Computed values

Formula, Case, Theory, Remark, Result
bare Cu(111), "reaction [C2H5O]* + Hf(MeCp)2Me(OMe) → Me* + [C2H5O]Hf(MeCp)2(OMe) (Hf(MeCp)2Me(OMe) = methoxo(methyl)bis(methylcyclopentadienyl)hafnium) at a full inhibitor layer of ethanol (bound by EtOH → C2H5O* + ½ H2; 4.7 per nm²), less one molecule per cell,, 1.48 nm² cell", optB88-vdW//r2SCAN+rVV10, not checked against measurements, adsorbed-product state energy with respect to the isolated reactants -1.51 eV; reaction energy between isolated reactants and isolated products -0.51 eV
clean tungsten (110) surface, "reaction Ta(NMe2)5 → Ta(NMe2)4* + NMe2* (Ta(NMe2)5 = pentakis(dimethylamido)tantalum), 1.13 nm² cell", RPBE//r2SCAN+rVV10, not checked against measurements, "reaction energy before product desorption, relative to the separated reactants, with the surface annealed -0.12 eV"
reaction HMe-amd* → Me-amd* + H* on Si-terminated CoSi2(111), "HMe-amd: N,N'-dimethylacetamidine, Me-amd: N,N'-dimethylacetamidinate", optB88-vdW//rev-vdW-DF2, not checked against measurements, ΔEr (each adsorbed species calculated separately) -0.31 eV
amorphous HfO2 film surface with an areal OH density of 6.7/nm², "reaction O-H* + Hf(MeCp)2Me(OMe) → O-Hf(MeCp)2(OMe)* + CH4 (Hf(MeCp)2Me(OMe) = methoxo(methyl)bis(methylcyclopentadienyl)hafnium) at a full inhibitor layer of butylphosphonic acid (bound by BuPO3H2 + OH* → PC4H10O3* + H2O; 3.3 per nm²), less one molecule per cell,, 1.19 nm² cell", optB88-vdW//r2SCAN+rVV10, "not checked against measurements; a product has no bond to the surface, and might desorb; a surface atom is drawn up, over an unknown barrier; one patch of a glass that a learned potential made", adsorbed-product state energy with respect to the isolated reactants -1.96 eV
the reaction Si2H6* + I* → SiH3SiH2* + HI* on Mo(111), -, RPBE//rev-vdW-DF2, not checked against measurements, ΔEr (each adsorbed species calculated separately) 0.83 eV
elementary step SiH2OCH(CH2N(CH3)2)(CH3)* → SiH2* + dmap* over Ni(111), dmap: 1-dimethylamino-2-propoxide, RPBE//rev-vdW-DF2, not checked against measurements, ΔEr (each adsorbed species calculated separately) 0.40 eV
amorphous hydrogenated silicon-rich nitride (SiN:H) with 13 atomic percent hydrogen (simulation cell Si52N56H16), "reaction Si-N + H2 → Si-H + H-N of one molecule with one Si-N bond, at one 1.79 Å bond picked for a low product, with the attacked Si bonded to 3 N and 1 Si, and the leaving N to 3 Si at angles of 111° and 128° to the bond", r2SCAN on r2SCAN+rVV10 geometries, the same calculation in r2SCAN+rVV10 missed its lab check on reaction energies; the glass is a bond-switching model, "reaction energy ΔE referenced to the isolated molecule and the bare glass, negative if favorable -0.64 eV"
Ru(0001) with 4.0 F/nm² on the terrace, "etch step *RuF + *F → RuF2(g) (the Ru is an adatom, and takes F from the terrace), 1.01 nm² cell", r2SCAN+rVV10, not checked against measurements; the open-shell product is less sure, ΔE_rxn (to separated products) 4.05 eV; product desorption energy 3.72 eV; E_des of the product from its lowest-energy adsorbed state found 3.95 eV
Si(110)-H surface, "reaction H* + H* → H2(g) (recombinative desorption) at two top atoms that surface each other across a trough (Si-H and Ge-H), 1.25 nm² cell", RPBE//r2SCAN+rVV10, not checked against measurements, reaction energy with products at infinite separation 1.73 eV; reaction energy with products still adsorbed 1.74 eV; desorption energy of the gaseous product 0.00 eV
reaction Ti(CH3CH(CH3)O)4(NH)* → Ti(CH3CH(CH3)OH)(CH3CH(CH3)O)3N* on N/Ti-terminated TiN(100), -, rev-vdW-DF2, this method puts whole depositions too far uphill, ΔEr (each adsorbed species calculated separately) 1.15 eV
CH3CO* dissociation to CH3C* + O* at the (0001) surface of cobalt, -, rev-vdW-DF2, not checked against measurements, ΔEr (each adsorbed species calculated separately) -0.76 eV
CH3CCHCCH2(ads) → CH2CCHCCH2(ads) + H(ads) on Al-terminated θ-phase CuAl2(001), -, r2SCAN+rVV10//rev-vdW-DF2, not checked against measurements, ΔEr (each adsorbed species calculated separately) 0.68 eV
amorphous SiO2 with 4.1 OH per nm², "reaction [C2H3O2]* + Ru(dmpd)2 → dmpd* + [C2H3O2]Ru(dmpd) (Ru(dmpd)2 = bis(2,4-dimethylpentadienyl)ruthenium) at a full inhibitor layer of acetic acid (bound by AcOH + OH* → C2H3O2* + H2O; 3.4 per nm²), less one molecule per cell,, 1.45 nm² cell", optB88-vdW//r2SCAN+rVV10, not checked against measurements; a spectator ligand has slipped on or left its metal; one patch of a glass that a learned potential made; the slab has a lower form, adsorbed-product state energy with respect to the isolated reactants 0.25 eV
SiCl3F* → SiCl2F* + Cl* on the Si-terminated NiSi2(111) surface, -, rev-vdW-DF2, not checked against measurements, ΔEr (each adsorbed species calculated separately) -0.92 eV
surface reaction IrO(ads) → Ir(ads) + O(ads) on Ir(111), -, r2SCAN+rVV10//rev-vdW-DF2, this method puts whole depositions too far uphill, ΔEr (each adsorbed species calculated separately) 1.01 eV
the reaction AlHI2* → AlI2* + H* on Al/Ir-terminated IrAl(110), -, optB88-vdW//rev-vdW-DF2, this method puts whole depositions too far uphill; a bond is so stretched that an adsorbate may be little more than its pieces, ΔEr (each adsorbed species calculated separately) -0.06 eV